| Crystal | System | Functional | Remark | Result |
|---|---|---|---|---|
| NH2- and NH-covered beta-phase Si3N4(0001) (6.0 and 6.0 per nm², respectively) | Si atom (in Cl2H3N2Si; bonded to N and 2 Cl, and to N of the surface) of the adsorbed product of the step N-SiCl3* + N2H4 → N-SiCl2(NHNH2)* + HCl (earlier: SiCl4 binds at N-H and loses Cl as HCl), coverage 0.67 × 10¹⁴ cm⁻² | PBEsol ΔSCF on r2SCAN+rVV10 geometries | its lab check passed, but had no case like this; the product may have lower forms | E_B(Si 2p3/2) (adsorbate-free surface E_vac = 0, calibrated to one experimental line) 106.52 eV; binding energy offset of the silicon 2p3/2 photoemission peak from the substrate's own peak 1.97 eV |
| (101) surface of α-cristobalite SiO2 with a single-silanol density of 4.9 nm⁻² | Si atom (in a molecule with no bond to the surface; bonded to O and 3 C) of intact adsorbed SiMe3(OH), coverage 0.61 × 10¹⁴ cm⁻² | r2SCAN ΔSCF on r2SCAN+rVV10 geometries | its lab check passed, but had no case like this | E_B(Si 2p3/2) (adsorbate-free surface E_vac = 0, calibrated to one experimental line) 106.62 eV; binding energy offset of the silicon 2p3/2 photoemission peak from the substrate's own peak -2.02 eV; Si 2p3/2 CLS in the initial-state approximation, relative to the substrate peak -1.84 eV; relaxation contribution to the Si 2p3/2 chemical shift with respect to the substrate peak -0.18 eV |
| silicon (100) surface in the 2×1 reconstruction with one hydrogen atom bonded to each dimer atom | surface Si atom (bonded to 4 Si, and to Cu of the adsorbate; 1.1 Å below the adsorbate-free surface's top heavy atom) beside the adsorbed product of the step Si-H* + Cu(dmap)2 → Si-Cu(dmap)* + Hdmap (dmap = 1-dimethylamino-2-propoxo), coverage 0.85 × 10¹⁴ cm⁻² | PBEsol ΔSCF on r2SCAN+rVV10 geometries | its lab check passed, but had no case like this; the product may have lower forms | E_B(Si 2p3/2) (adsorbate-free surface E_vac = 0, calibrated to one experimental line) 104.18 eV; binding energy offset of the silicon 2p3/2 photoemission peak from the substrate's own peak 0.18 eV |
| hydroxylated m-HfO2(-111) with terminal and bridging OH coverages of 2.3 and 2.3 nm⁻² | Si atom (bonded to 2 H and N, and to 2 O of the surface) of intact adsorbed SiH3(NEt2), coverage 0.76 × 10¹⁴ cm⁻² | PBEsol ΔSCF on r2SCAN+rVV10 geometries | its lab check passed, but had no case like this | E_B(Si 2p3/2) (adsorbate-free surface E_vac = 0, calibrated to one experimental line) 106.08 eV |
| fluorinated β-Ga2O3(010) with 2.9 terminal and 8.7 bridging F per nm² | Si atom (in C3H9Si; bonded to 3 C, and to F of the surface) of reacted SiMe3Cl (split into C3H9Si (on F) and Cl (on Ga)), coverage 0.73 × 10¹⁴ cm⁻² | PBEsol ΔSCF on r2SCAN+rVV10 geometries | its lab check passed, but had no case like this; the surface is metastable, as it has a lower form; other products may be lower | E_B(Si 2p3/2) (adsorbate-free surface E_vac = 0, calibrated to one experimental line) 107.40 eV |
| Ru(0001) slab with an ordered (2×2) overlayer of O adatoms in threefold hcp positions (¼ monolayer) | Si atom (bonded to O and 3 C) of intact adsorbed SiMe3(OH), coverage 0.99 × 10¹⁴ cm⁻² | r2SCAN ΔSCF on r2SCAN+rVV10 geometries | its lab check passed, but had no case like this; the hole is probably overscreened in this small cell | Si 2p3/2 core-level binding energy relative to E_F (calibrated against one experimental peak) 101.11 eV |
| bare TiN(100) | Si atom (in C3H10NSi; bonded to N and 3 C) of the adsorbed product of the step SiMe3(NHSiMe3) → SiMe3* + NHSiMe3*, coverage 0.86 per nm² | RPBE ΔSCF on r2SCAN+rVV10 geometries | its lab check passed, but had no case like this; the program warned about the relaxation's electronic state; the product may have lower forms; the hole is probably overscreened in this small cell | Si 2p3/2 core-level binding energy relative to E_F (calibrated against one experimental peak) 101.23 eV |
| bare Si0.5Ge0.5(100), with buckled dimers (p(2×2)) | surface Si atom (bonded to 2 Si and Ge, and to F of the adsorbate; 0.4 Å below the adsorbate-free surface's top heavy atom) beside reacted ClF3 (split into Cl (on Ge) and 3 × F (on Si)), coverage 0.82 per nm² | r2SCAN ΔSCF on r2SCAN+rVV10 geometries | one random arrangement of the alloy; other products may be lower | E_B(Si 2p3/2) (adsorbate-free surface E_vac = 0, calibrated to one experimental line) 104.80 eV; binding energy offset of the silicon 2p3/2 photoemission peak from the substrate's own peak 0.59 eV; Si 2p3/2 CLS in the initial-state approximation, relative to the substrate peak 0.24 eV; relaxation contribution to the Si 2p3/2 chemical shift with respect to the substrate peak 0.35 eV |
| surface-hydroxylated (0001) α-Al2O3 (areal density of bridging OH = 15.3 nm⁻²) | Si atom (in a molecule with no bond to the surface; bonded to N and 3 C) of intact adsorbed trimethyl(pyrrolidino)silane, coverage 0.73 × 10¹⁴ cm⁻² | HSE06 ΔSCF on r2SCAN+rVV10 geometries | its lab check passed, but had no case like this | E_B(Si 2p3/2) (adsorbate-free surface E_vac = 0, calibrated to one experimental line) 105.10 eV |
| hydroxylated w-ZnO(10-10), 3.0 OH_t + 3.0 OH_b + 3.0 H2O per nm² | Si atom (in C4H13N2Si; bonded to H and 2 N, and to O of the surface) of the adsorbed product of the step O-H* + SiH(NMe2)3 → O-SiH(NMe2)2* + HNMe2, coverage 0.75 × 10¹⁴ cm⁻² | HSE06 ΔSCF on r2SCAN+rVV10 geometries | its lab check passed, but had no case like this; the product may have lower forms | E_B(Si 2p3/2) (adsorbate-free surface E_vac = 0, calibrated to one experimental line) 105.82 eV |
| bare C54-TiSi2(001) | surface Si atom (bonded to 2 Si and 4 Ti, and to Ge of the adsorbate; level with the adsorbate-free surface's top heavy atom; one of 2 alike) beside reacted GeCl4 (split into Ge (on Si) and 4 × Cl (on Ti)), coverage 0.64 per nm² | PBEsol ΔSCF on r2SCAN+rVV10 geometries | its lab check passed, but had no case like this; the thin slab distorts; the surface is metastable, as it has a lower form; other products may be lower | Si 2p3/2 core-level binding energy relative to E_F (calibrated against one experimental peak) 99.41 eV; binding energy offset of the silicon 2p3/2 photoemission peak from the substrate's own peak 0.25 eV |
| bare Ir(111) | Si atom (bonded to 4 Br, and to Ir of the surface) of intact adsorbed SiBr4, coverage 0.98 per nm² | RPBE ΔSCF on r2SCAN+rVV10 geometries | its lab check passed, but had no case like this; at best metastable, as a reacted form is lower | Si 2p3/2 core-level binding energy relative to E_F (calibrated against one experimental peak) 101.05 eV |
| bare Mo(110) | Si atom (bonded to 3 O and C) of intact adsorbed (3-aminopropyl)triethoxysilane, coverage 0.65 per nm² | RPBE ΔSCF on r2SCAN+rVV10 geometries | its lab check passed, but had no case like this | Si 2p3/2 core-level binding energy relative to E_F (calibrated against one experimental peak) 102.52 eV |
| (000-1) face of SiC (4H polytype) in which every outermost carbon atom carries one hydrogen atom | surface Si atom (bonded to 3 C, and to O of the adsorbate; 0.5 Å below the adsorbate-free surface's top heavy atom) beside adsorbed atomic O, coverage 1.02 × 10¹⁴ cm⁻² | r2SCAN ΔSCF on r2SCAN+rVV10 geometries | at best metastable, as a reacted form is lower; a bond of the surface opens | E_B(Si 2p3/2) (adsorbate-free surface E_vac = 0, calibrated to one experimental line) 103.89 eV; binding energy offset of the silicon 2p3/2 photoemission peak from the substrate's own peak 0.45 eV; Si 2p3/2 CLS in the initial-state approximation, relative to the substrate peak 0.07 eV; relaxation contribution to the Si 2p3/2 chemical shift with respect to the substrate peak 0.38 eV |
| bare zinc-blende ZnS(110) | Si atom (bonded to N and 3 C) of intact adsorbed SiMe3(NMe2), coverage 0.82 × 10¹⁴ cm⁻² | r2SCAN ΔSCF on r2SCAN+rVV10 geometries | its lab check passed, but had no case like this | E_B(Si 2p3/2) (adsorbate-free surface E_vac = 0, calibrated to one experimental line) 106.33 eV |